First-principles data

formula; case; theory; remark; result
CHCC* → CCC* + H* on the Si-terminated Mo5Si3(110) surface; -; harmonic transition-state theory on RPBE//rev-vdW-DF2; -; "log10 of the rate constant of the forward reaction in s⁻¹ at 200 °C 2.5; log10 of the rate constant of the forward reaction in s⁻¹ at 300 °C 4.3; log10 of the rate constant of the forward reaction in s⁻¹ at 400 °C 5.6; log10 of the reverse rate constant in s⁻¹ at 300 °C, per site at unit coverages 3.3"
H loss from adsorbed CH3OH to give CH2OH* and H* on Mo(321) after preadsorption of 2.4 C5H5 per nm²; 1.67 nm² cell; harmonic transition-state theory on RPBE//rev-vdW-DF2; "the layer has a lower arrangement that the search missed; the reactant is unbound in this method, so this means little"; "log10 of the rate constant of the forward reaction in s⁻¹ at 200 °C 1.6; log10 of the rate constant of the forward reaction in s⁻¹ at 300 °C 3.4; log10 of the rate constant of the forward reaction in s⁻¹ at 400 °C 4.7"
elementary step CH3C(CH2)CH3* → CH3C(CH2)CH2* + H* on the Al/Cu-terminated η2-CuAl(001) surface, with cell axes ordered b < c < a; -; harmonic transition-state theory on optB88-vdW//rev-vdW-DF2; the same calculation in rev-vdW-DF2 missed its lab check on barriers; "log10 of the rate constant of the forward reaction in s⁻¹ at 200 °C 1.8; log10 of the rate constant of the forward reaction in s⁻¹ at 300 °C 3.9; log10 of the rate constant of the forward reaction in s⁻¹ at 400 °C 5.4; log10 of the reverse rate constant in s⁻¹ at 300 °C, per site at unit coverages 2.2; log10 of the reactive sticking coefficient at 300 °C -3.0"
CCC(a) → C2(a) + C(a), RuAl(110), Al/Ru termination; -; harmonic transition-state theory on r2SCAN+rVV10//rev-vdW-DF2; "the same calculation in rev-vdW-DF2 missed its lab check on barriers; the slab's lower magnetic state isn't used"; "log10 of the rate constant of the forward reaction in s⁻¹ at 200 °C 2.6; log10 of the rate constant of the forward reaction in s⁻¹ at 300 °C 4.4; log10 of the rate constant of the forward reaction in s⁻¹ at 400 °C 5.7; log10 of the reverse rate constant in s⁻¹ at 300 °C, per site at unit coverages 0.7"
elementary step Mo(NH3)(CO)6* → Mo(NH3)(CO)5* + CO* on the Mo/N termination of β-Mo2N(001); -; harmonic transition-state theory on RPBE//rev-vdW-DF2; "the path may rise further; only an estimate, as no saddle converged"; "log10 of the rate constant of the forward reaction in s⁻¹ at 200 °C 12.3; log10 of the rate constant of the forward reaction in s⁻¹ at 300 °C 12.3; log10 of the rate constant of the forward reaction in s⁻¹ at 400 °C 12.3; log10 of the reverse rate constant in s⁻¹ at 300 °C, per site at unit coverages -10.1"
the reaction CHCHCCHCH* + O* → CHCHCCHC* + OH* on Rh(100); -; harmonic transition-state theory on rev-vdW-DF2; this method missed its lab check on barriers; "log10(kf/s⁻¹) at 200 °C, per site at unit coverages 5.5; log10(kf/s⁻¹) at 300 °C, per site at unit coverages 6.7; log10(kf/s⁻¹) at 400 °C, per site at unit coverages 7.6; log10 of the reverse rate constant in s⁻¹ at 300 °C, per site at unit coverages 9.8"
Co(CH3NC(CH3)NCH2)* → Co* + CH3NC(CH3)NCH2* on Co/Si-terminated CoSi2(110); -; harmonic transition-state theory on optB88-vdW//rev-vdW-DF2; "the same calculation in rev-vdW-DF2 missed its lab check on barriers; an earlier saddle may be higher"; "log10 of the rate constant of the forward reaction in s⁻¹ at 200 °C 9.9; log10 of the rate constant of the forward reaction in s⁻¹ at 300 °C 10.5; log10 of the rate constant of the forward reaction in s⁻¹ at 400 °C 10.9; log10 of the reverse rate constant in s⁻¹ at 300 °C, per site at unit coverages 4.0"
the reaction SiH3CH3* → SiH2CH3* + H* on Ni/Si-terminated NiSi(111) precovered with 1.9 (EtCp) per nm²; 1.54 nm² cell; harmonic transition-state theory on rev-vdW-DF2; "this method missed its lab check on clean surfaces' barriers; no saddle was found on the path"; "log10 of the rate constant of the forward reaction in s⁻¹ at 200 °C 12.9; log10 of the rate constant of the forward reaction in s⁻¹ at 300 °C 13.0; log10 of the rate constant of the forward reaction in s⁻¹ at 400 °C 13.1; log10 of the reverse rate constant in s⁻¹ at 300 °C, per site at unit coverages 2.8"